Computed values

| crystal | space group | system | theory | remark | specific surface energy [J/m2] | expt. |
|---|---|---|---|---|---|---|
| S3 Se1 Te1 Zn5 | Imm2, No. 44 | (100) face, 3.9 Å film | PBEsol | - | 0.35 | - |
| Mo1 Si6 W2 | C222, No. 21 | (001) face, 19.8 Å film | PBEsol | - | 2.26 | - |
| Cd2HgSeTe2 | P3m1 | (11-20) surface, 9.0 Å film | optB88-vdW | doubtful: it includes the strain energy of another functional's geometry | 0.29 | - |
| dhcp cobalt | P6₃/mmc, No. 194 | (0001) face, 6.0 Å film | r²SCAN | doubtful: it includes the strain energy of another functional's geometry | 2.32 | Co (Fm-3m): mean surface energy 2.282 J/m² (high temperature, near melting point) |
| zinc-blende cadmium telluride | - | (110) face, 11.7 Å film | PBE | - | 0.21 | - |
| CsI | Fm-3m | (001) surface, 7.8 Å film | r²SCAN | - | 0.08 | - |
| bcc tungsten | - | (110) face, 13.4 Å film | PBE | doubtful: it includes the strain energy of another functional's geometry | 3.22 | W (Im-3m): mean surface energy 2.9 J/m² |
| WP2 | Cmc21 | (010) surface, 22.3 Å film | PET-OMat-S (machine-learned potential) | - | 1.25 | - |
| Ca1 I1 Sb1 Sr1 | P4/mmm, No. 123 | (110) face, 16.5 Å film | WC | doubtful: it includes the strain energy of another functional's geometry | 0.27 | - |
| rutile VO2 | P42/mnm | (100) surface, 6.8 Å film | RPBE | doubtful: it includes the strain energy of another functional's geometry | 0.36 | - |
| silver hydrogen fluoride (AgHF₂) | R3̄m, No. 166 | (112̄0) face, 3.7 Å film | PBE | doubtful: it includes the strain energy of another functional's geometry | 0.13 | - |
| Se4 Sn1 Ti1 | Imma, No. 74 | (110) face, 7.8 Å film | SevenNet-0 (machine-learned potential) | - | 0.17 | - |